{"compound": "monoclinic Mn4As3", "space_group": "C2/m", "method": "DFT (r2SCAN)", "remark": "not the ground state", "mean density of states in a window of roughly ±0.4 eV centred on EF [states/eV per atom]": 0.559, "degree of spin polarisation around EF [%]": -19.49, "maximum site-projected spin moment [Bohr magnetons]": 4.050}
{"compound": "hexagonal MgYNi2", "space_group": "P6_3/mmc", "method": "MACE-MPA-0 (machine-learned potential)", "Hill shear modulus [GPa]": 31.53, "Hill Young's modulus EH [GPa]": 83.72, "c11 [GPa]": 120.3, "c12 [GPa]": 58.25, "c13 [GPa]": 65.33, "c33 [GPa]": 109.6}
{"compound": "tetragonal Pd2AgGe", "space_group": "P4/mmm", "method": "DFT (PBEsol)", "theoretical density [g/cc]": 10.81, "mean distance to the closest neighbouring atom [Å]": 2.743, "unit cell dimension a [Å]": 4.025, "unit cell dimension c [Å]": 3.728, "⟨dNN⟩ (Ge site, 12-fold coordination) [Å]": 2.778}
{"compound": "monoclinic Ti4Co2LiIn4", "space_group": "P2/m", "method": "DFT (r2SCAN)", "average volume per atom [A^3/atom]": 18}